Computed values

r2SCAN+rVV10 gives a free-standing (001) film of 6 cation layers cut from polar orthorhombic (Pca21) ZrO2 (polar axis c, with 1 × (3 O replaced by 2 N) on each face per 27 Å² cell, faces named by its polarization as cut) (remark: not checked against measurements; the film left that phase as it relaxed, and what it became depends on the search) a slab excess energy over the bulk crystal and isolated NH3 and H2O at 0 K, divided by the combined area of both faces of 5.144 J/m^2, a formation energy relative to bulk monoclinic P21/c and gas-phase NH3 and H2O at 0 K of 1463.1 meV per cation and a vacuum level (VL) offset of the +P face with respect to the −P face of 0.52 eV.
PBEsol gives the solute In on the (0001) surface of Ru in P63/mmc (unreconstructed, with the A step (close-packed, with a square microfacet), on the vicinal (01-19) surface with terraces 10.5 Å wide on average, between A and B steps in turn, one In per 8.1 Å of step, with In as an adatom on the terrace, in an hcp hollow) (remark: converged only to about 0.04 eV) a ΔΦ relative to the clean surface of -0.17 eV.
r2SCAN gives Mo3S3Br in R-3 (r2SCAN structure) an average carrier speed at the Fermi level of 1.69 ×10⁵ m/s.
ωB97M(2) with measured sublimation enthalpies gives MoF6(g) + 3 HCHO(g) → Mo(s) + 3 CO(g) + 6 HF(g) (remark: the same calculation in ωB97M-V missed its lab check) a 298 K reaction enthalpy of -0.22 eV.
r2SCAN+rVV10 predicts that t-HfO2:Gd (P42/nmc) with 6.25% Gd on the cation sublattice and 1.56% charge-compensating V_O on the O sublattice (clamped to the polar phase's (111) plane at -1% biaxial strain, in its own lowest orientation, one quasi-random Hf30Gd2O63 cell) (remark: not checked against measurements; the tetragonal cell is distorted, and is tetragonal only on average) has a shortest pseudocubic lattice parameter of 5.079 angstrom, an intermediate pseudocubic lattice constant of 5.105 angstrom and a longest edge of the pseudocubic cell of 5.154 angstrom.
HSE06 predicts that O interstitial near the amorphous SiO2/amorphous InGaZnO4 interface (0.4 Å into the amorphous InGaZnO4 from interface 2, bonded to 1 O + 1 Si at charge +1, bonded to 1 Si + 1 Zn at charge -2) (remark: one site in one model; a metastable level; the glass itself may hold the carrier; the defect moves or rebonds away from this site; this method missed its lab check; includes rebonding) has a ΔQ (0/-1) of 17.6 amu^½ Å.
HSE06-D3(BJ)//r2SCAN+rVV10 with a ωB97M-V cluster correction gives the reaction H(g) + H* → H2(g) (abstraction by a radical) at a surface Si atom on strained Si(001)-2x1:H (−3.0% in-plane, negative for compression) (2.22 nm² cell) (remark: not checked against measurements) an energy of the separated products relative to the separated reactants of -1.03 eV, a reaction energy ΔE, separated reactants → adsorbed products (before desorption) of -1.09 eV and an energy required to desorb the gaseous product of 0.06 eV.
r2SCAN+rVV10 predicts that the band of the symmetric C-H stretch of CH2 bonded to two C (mixed with the symmetric C-H stretch of CH3 bonded to O; one mode per cell) at the reacting site after the step O-H* + Si(nPr)(OMe)3 → O-Si(nPr)(OMe)2* + MeOH on amorphous SiO2 with 4.1 OH per nm² (1.5 nm² cell) (remark: not checked against measurements; one small patch, and a learned potential made the glass; the product may have lower forms) has an IR intensity per cell with the field normal to the surface of 5.9 km/mol.
HSE06 gives the nitrogen interstitial in 4H-SiC (remark: a lower state may be missing; the host's gap may be too narrow; this method missed its lab check) a transition level ε(0/+1) measured from the VBM of 0.93 eV, a transition level ε(0/+1) measured down from the CBM of 2.21 eV, a transition level ε(-1/0) measured from the VBM of 2.05 eV and a transition level ε(-1/0) measured down from the CBM of 1.09 eV.
r2SCAN+rVV10 gives P21/c ZrO2 co-doped with 6.25% Y and 6.25% Gd on the cation sublattice, charge-compensated by vacancies on 3.12% of O sites (stress-free, one quasi-random Zr28Y2Gd2O62 cell) (remark: not checked against measurements; a more distorted form of the stress-free polar phase is lower) an energy referenced to the polar Pca21 structure of -27.9 meV per formula unit.
CCSD(T)//ωB97X-D3(BJ) gives gaseous Ta(O)Me (name: methyloxotantalum) (remark: not checked against measurements; lacks the spin-orbit correction) an anion VDE of 1.34 eV.
PBE0-D3(BJ)/SMD//B3LYP-D4 gives the aqueous cleavage of the Si-N bond of Si(NH2)2F-NHSiH3 (a cluster model of silicon nitride) by water (helped by acetic acid) (3 further explicit waters, etchant at 1 mol/L, associative path) (remark: this method missed its lab check) a Gibbs free energy of the reactant complex relative to the separated reactants at 25 °C of 9.5 kJ/mol, a Gibbs energy of activation Δ‡G for TS1 measured from the isolated reactants (formation of the Si-O bond, 25 °C) of 29.0 kJ/mol, a Gibbs free energy of the first intermediate (adduct) relative to the separated reactants at 25 °C of -3.9 kJ/mol, a second-intermediate free energy referenced to the free reactants (adduct, 25 °C) of -27.7 kJ/mol, a ΔG‡ for H transfer via TS3 measured from the separated reactants at 25 °C of -11.0 kJ/mol and a G(INT3, adduct) − G(separated reactants) at 25 °C of -25.9 kJ/mol.
ωB97M-V//ωB97X-D3(BJ) gives the gas-phase dissociation TaCl4(dmp)⁻ → TaCl3(dmp) + Cl⁻ (dmp: 3-dimethylaminopropyl) (remark: not checked against measurements) a 0 K dissociation energy of 2.22 eV.
r2SCAN+rVV10 predicts that the in-layer Mn interstitial defect in free-standing ML 2H-WSe2 has a preferred charge state when the Fermi level lies at the middle of the band gap of 0.00 e.
DD-r2SCAN predicts that a zinc-on-indium antisite in InGaZnO4 (indium gallium zinc oxide) in P2/m, #10 (with its cations ordered, on the In site with 6 O neighbours at a mean 2.19 Å, net spin 1 μB at charge 0 and 0 μB at charge -1, in a metastable form at charge -1) has a transition level ε(-1/0) measured from the VBM of 1.08 eV and a transition level ε(-1/0) measured down from the CBM of 3.01 eV.
r2SCAN predicts that the boron interstitial in TaN (tantalum nitride) in P-6m2, #187 (another low site, B next to 3 N, 1.70 Å from the nearest ideal N site) has a net Bader charge of boron of 0.81 e and a V_Bader(B) of 4.6 Å3.